Calculated properties

[r²SCAN+rVV10] gallium(III) sulfide (Ga2S3) (No. 59): mass density = 3.50 g/cm^3, decomposition energy (negative if stable) = 47 meV atom⁻¹, cohesive energy per atom = 3.83 eV/atom; vs measured: Ga2S3 (Cc): cohesive energy = 3.92 eV per atom (heats of formation); Ga2S3 (hexagonal): density = 3.7 g/cm³
[r2SCAN meta-GGA] Al2MgTe2S2 (No. 166): mass density = 3.50 g/cm^3, decomposition energy (negative if stable) = 7 meV atom⁻¹, cohesive energy per atom = 3.82 eV/atom
[r2SCAN meta-GGA] lanthanum borate (LaBO3) (No. 160): high-frequency dielectric constant = 3.75, min. optical phonon freq. (Γ point) = 114 1/cm, highest zone-centre vibrational frequency including the LO shift = 1391 1/cm
[a calculation of effective masses (r²SCAN on HSE06+D3's structure, without spin-orbit coupling)] AlIn2AsSe3 (No. 156): hole effective mass in the lightest direction = 0.61 mₑ, splitting between the top two valence bands at the VBM = 0.00 eV, minimum energy separation to the next conduction band for states near the CBM = 1.42 eV, smallest separation ΔE_min to the next band for near-edge hole states = 0.00 eV